Computed values

1. TiSn2S6 (No. 162): HSE06 theoretical E_g 0.9 eV
2. Sc3AlO6 (C2/m), Zr substituting for Sc (5-fold site), 1 in 12: HISS theoretical max. energy gap near E_F 3.917 eV, theoretical energy separation between the highest filled and lowest empty states 2.095 eV, cell spin magnetic moment 1 Bohr magnetons, maximum spin magnetic moment on a single atom 0.416 Bohr magnetons